Calculated properties

formula & system & functional & remark & trap energy E$_{T}$ − E$_{V}$ for the +1/0 transition, with E$_{V}$ of 4H-SiC [eV] \\
\hline
C dangling bond (backed by three Si, a C adatom over a second-layer C) near the interface of SiO2 on the polar faces of 4H-SiC (model 2) & depth 0.4 Å from interface 1 into amorphous SiO$_{2}$, 4H-SiC Si face (0001) & HSE06 & one site in one model; this method missed its lab check & 2.53 \\
an O vacancy near the interface of Al2O3 on 4H-SiC(0001) & 2.2 Å into the amorphous Al2O3 from interface 2, the C face, (000-1), of 4H-SiC against Al2O3, at a site bonded to 3 Al & r2SCAN & one site in one model; a metastable level in HSE06; includes a wider rearrangement of the stack; the same calculation in HSE06 missed its lab check & 1.37 \\